First-principles data

crystal & symmetry & functional & result \\
\hline
La6Sn2C & Fm-3m & DFT-r2SCAN & mean atoms-in-molecules (AIM) basin volume for La 27.4 Å³; mean atoms-in-molecules (AIM) basin volume for Sn 45.2 Å³; mean atoms-in-molecules (AIM) basin volume for C 15.5 Å³ \\
Li₂CaSnBr₆ & R3 & r2SCAN + spin-orbit coupling & SOC-induced valence-band spin splitting 60 meV; energy separation of the spin-split conduction bands 20 meV; SOC-induced spin-splitting parameter α (conduction band) 0.27 eV Å \\
SrMgRhSn₂ & P4/nmm & DFT-r2SCAN & enthalpy of formation -0.62 eV atom⁻¹ \\
Ra₂LuBiO₆ & Fm3̄m & DFT-r2SCAN & principal component of the electric field gradient at the radium site 0.00 ×10²¹ V/m²; principal component of the electric field gradient at the lutetium site 0.00 ×10²¹ V/m²; principal component of the electric field gradient at the bismuth site 0.00 ×10²¹ V/m²; principal component of the electric field gradient at the oxygen site 8.93 ×10²¹ V/m²; asymmetry parameter of the electric field gradient at O 0.00; absolute value of eQV_zz/h at the oxygen nucleus 5.53 MHz \\
TaCo₂Cu & I4/mmm & DFT-r2SCAN & DOS at the Fermi level (SOC included) 0.52 per eV per atom; E_coh with spin-orbit coupling 5.24 eV atom⁻¹ \\
Rh₂PdZn₄ & I4/mmm & DFT-r2SCAN & principal component of the electric field gradient at the rhodium site -4.74 ×10²¹ V/m²; asymmetry parameter of the electric field gradient at Rh 0.67; principal component of the electric field gradient at the palladium site 7.55 ×10²¹ V/m²; asymmetry parameter of the electric field gradient at Pd 0.00; absolute value of eQV_zz/h at the palladium nucleus 120 MHz; highest NQR transition frequency for Pd 36.1 MHz \\
HfPt₃Al & C2/m & DFT-r2SCAN & absolute value of eQV_zz/h at the aluminum nucleus 2.65 MHz; highest NQR transition frequency for Al 0.762 MHz \\
AgSc(SeO₄)₂ & R3̄ & DFT-r2SCAN & r2SCAN band gap without spin-orbit coupling 3.30 eV \\
Ti₂PdAl & P4/mmm & DFT-r2SCAN & mean atoms-in-molecules (AIM) basin volume for Ti 11.8 Å³; mean atoms-in-molecules (AIM) basin volume for Pd 24.6 Å³; mean atoms-in-molecules (AIM) basin volume for Al 14.8 Å³ \\
NiRh₄ZnIn₂ & P4/mmm & DFT-r2SCAN & reflectance (λ = 450 nm) 56 %; reflectance (λ = 550 nm) 57 %; reflectance (λ = 633 nm) 59 %; reflectance (λ = 650 nm) 59 % \\
C₃₈H₃₂As₂ & C2 & r2SCAN+rVV10 & shear modulus of elasticity 2.7 GPa; elastic modulus (E) 7.3 GPa; Poisson's ratio ν 0.38; mass density 1.43 g/cm³; incompressibility K 9.9 GPa; AU 3.1 \\
Sr3BiTe4 & I4/mmm & r2SCAN+rVV10 & Sr 4d projected DOS at the Fermi level (states/eV per Sr atom) 0.005; Bi 6s projected DOS at the Fermi level (states/eV per Bi atom) 0.008; Bi 6p projected DOS at the Fermi level (states/eV per Bi atom) 0.54; Te 5s projected DOS at the Fermi level (states/eV per Te atom) 0.008; Te 5p projected DOS at the Fermi level (states/eV per Te atom) 0.044 \\